When InGaTeO6 (P42nm) is calculated with the Wannier-Mott model (on r²SCAN's masses and permittivity) (remark: by the Wannier-Mott model), the calculated binding energy of the exciton that the optical gap counts is 0.17 eV.